Mg$_{3}$Sb$_{2}$ (#122) (temperature: 900, bands: hse06, carriers: holes, doping: 19) was studied in perturbation theory (r²SCAN), where its AMSET input high-frequency relative permittivity equals 8.4.
Within revTPSS, PdCu3Be4 (I4/mmm) is found to have a calculated density of 6.97 g/cm^3 and a Fermi-level density of states of 0.28 per eV per atom.
Ni2FeF6 (P21/c) was studied in r²SCAN+U, where its ΔE$_{f}$ equals -2.4 eV per atom.
Cu$_{3}$AgSnP$_{10}$ (#160) was studied in HSE, where its V/N equals 19 Å3/atom.
Cu2HfO4 (I41/a) was studied in r²SCAN+U (remark: the magnetic order is undecided), where its net spin moment equals 0.0 Bohr magnetons per atom.
Within r²SCAN, Ir$_{5}$Al$_{3}$ (110) (#123) is found to have a surface energy per unit area of 2.2 J m⁻².
Within r²SCAN, WO$_{3}$ (#160) is found to have a ΔE$_{f}$ of -2.3 eV per atom. As measured, WO3 (P21/c) has a formation enthalpy of -842.91 kJ/mol (single crystal, 298.15 K, bomb calorimetry).
GeSb4Se4 (P-3m1) was studied in Meep, on r²SCAN+D4, where its ER of the wire-grid polarizer (WGP) at 248 nm equals 19.2 dB and its 248 nm transmittance as a wire-grid polarizer equals 48 %.
TeSe (#1) was studied in r²SCAN+rVV10, where its calculated density equals 5.69 g/cm^3, its decomposition energy (negative if stable) equals 2 meV/atom and its energy of cohesion equals 2.62 eV per atom.
Within r²SCAN, LiCaMgSbTe (#156) is found to have a rigidity modulus of 26 GPa and an elastic modulus of 64 GPa.
SmNiH$_{3}$ (131) (#63) was studied in r²SCAN, where its surface energy per unit area equals 1.1 J m⁻².
Within r²SCAN, Zn$_{2}$VN$_{3}$ (#44) is found to have a rigidity modulus of 69 GPa and an elastic modulus of 182 GPa.
KY$_{2}$AgO$_{4}$ (#164) (temperature: 300) was studied in r²SCAN, where its lattice thermal conductivity along the most conductive direction at room temperature (BTE, r2SCAN) equals 9.98 W m-1 K-1, its κ$_{L}$ (avg., isotopically pure, 300 K, r2SCAN-BTE) equals 8.34 W m-1 K-1, its r2SCAN BTE 4ph share of heat-carrying phonon scattering at room temperature equals 9.1 %, its phonon MFP at 50% of cumulative κ$_{L}$ at room temperature from the Boltzmann transport equation with r2SCAN equals 24.1 nm, its a-axis lattice thermal conductivity at room temperature (r2SCAN, phonon BTE) equals 9.98 W m-1 K-1 and its r2SCAN lattice thermal conductivity κ$_{L}$ in the b direction at room temperature from the phonon Boltzmann equation equals 9.98 W m-1 K-1.
BaCr$_{2}$VO$_{6}$ (#12) was studied in r²SCAN+U, where its bulk elastic modulus equals 119 GPa.
Within r²SCANh, Li8TcO6 (R-3) is found to have a ΔE$_{f}$ of -2.0 eV per atom.
Gd$_{2}$Mn$_{2}$O$_{7}$ (#227) was studied in r²SCAN, where its site magnetic moment (max.) equals 6.81 μ_B, its saturation magnetic polarisation J$_{s}$ equals 1.87 T and its FM stabilisation energy against the most favourable competing order equals 4 meV per magnetic atom.